Simulation summary

We ran SCAN on triclinic GaInZn2Ag2S6 (P1) (remark: doubtful: it includes the strain energy of another functional's geometry) and found that its ΔH_mix relative to AgZnGaS3 (Cm) and AgZnInS3 (Cm) is 1.502 meV per atom.